When S on Si's site next to interstitial Ni in diamond cubic Si (Fd-3m) (charge +2, C1 symmetry) is calculated with RPBE at r2SCAN's lattice, the bond length S-Ni (at the defect, 64-site cell, one k-point) is 2.181 Å.